| crystal | symmetry | method | result |
|---|---|---|---|
| Ag5MnTe6 | C2/m | r²SCAN+rVV10 | absolute local spin moment on Mn including SOC 4.01 Bohr magnetons; net spin magnetisation including spin-orbit coupling 3.60 μB per formula unit |
| Ac<sub>3</sub>AsS<sub>5</sub>Cl<sub>2</sub> | Cc, no. 9 | r²SCAN+rVV10 | ⟨q<sub>Bader</sub>⟩(Ac) 2.14 e; ⟨q<sub>Bader</sub>⟩(As) 0.80 e; ⟨q<sub>Bader</sub>⟩(S) -1.13 e; ⟨q<sub>Bader</sub>⟩(Cl) -0.80 e |
| KBiGeS<sub>3</sub> | P2<sub>1</sub>/m, no. 11 | r²SCAN+rVV10 | calculated minimum direct band gap with spin-orbit coupling 1.21 eV |
| strontium palladium rhodium oxide SrPd<sub>3</sub>Rh<sub>4</sub>O<sub>12</sub> | Im-3, no. 204 | DFT-r2SCAN | shortest Pd–O distance 1.99 Å; shortest Rh–O distance 2.01 Å; shortest Sr–O distance 2.67 Å |
| cesium copper thorium telluride Cs<sub>2</sub>Cu<sub>2</sub>ThTe<sub>4</sub> | C2/m, no. 12 | r²SCAN+rVV10 | electron effective mass along the b axis 0.38 m₀; electron effective mass along the c axis 0.46 m₀; effective electron mass along a* 3.7 m₀ |
| C<sub>20</sub>H<sub>24</sub>CuN<sub>18</sub>O<sub>8</sub> | P-1, no. 2 | r²SCAN+rVV10 | shear modulus 6.7 GPa; Young's modulus of elasticity 18.1 GPa; Poisson's ratio 0.34; crystal density 1.73 g/cm³; bulk modulus −V(∂P/∂V) 18.5 GPa; A^U 1.0 |
| ZrPd<sub>4</sub>In<sub>3</sub> intermetallic | P4/mmm, no. 123 | DFT-r2SCAN | avg. Bader vol. (Zr) 13.4 Å3; avg. Bader vol. (Pd) 19.3 Å3; avg. Bader vol. (In) 17.0 Å3 |
| yttrium manganese carbide (YMn2C2) | Fddd | DFT-r2SCAN | ⟨q<sub>Bader</sub>⟩(Y) 1.70 e; ⟨q<sub>Bader</sub>⟩(Mn) 0.76 e; ⟨q<sub>Bader</sub>⟩(C) -1.61 e |